DFT results

Formula & Space group & Method & ρλ product along the least favorable axis [×10⁻¹⁶ Ω m²] \\
\hline
Y$_{6}$MgRu$_{5}$ & Immm & r²SCAN & 16.9 \\